Simulation summary

NbN in P-6m2, C trapped at a vacancy of Nb, C next to 1 N, host N displaced off the lattice sites / r2SCAN meta-GGA / d_min(C-N) 1.32 angstrom / off-center displacement of C from the vacancy at the nearest ideal N site 0.08 angstrom / C displacement from the center of the nearest Nb vacancy 2.3 angstrom